crystal, system, functional, remark, change in E_ads with respect to the pristine surface (positive = less strongly bound) [eV]
Ru(CO)4 adsorbed on Ru(0001) precovered with 3.9 H per nm², 1.02 nm² cell, rev-vdW-DF2, this method missed its lab check on clean surfaces; a ligand is bound by another atom than usual; an adsorbed state may be short-lived; it may split as it lands; the search may have missed a lower arrangement of the layer, 0.07
MoOI2(ads) on Si-precovered Mo(110) with an Si areal density of 14.3 × 10^14 cm⁻², in-plane cell area 1.12 nm², rev-vdW-DF2, this method missed its lab check on clean surfaces; the surface itself rearranges; an adsorbed state may be short-lived, 2.48